First-principles data

Cd1 Cu2 S2 Se2 Sn1 (C2, monoclinic) by r²SCAN => E_form -0.49 eV atom⁻¹
Ge3 Mo2 Zr3 (P6₃/mcm, hexagonal) by r²SCAN => E_form -0.64 eV atom⁻¹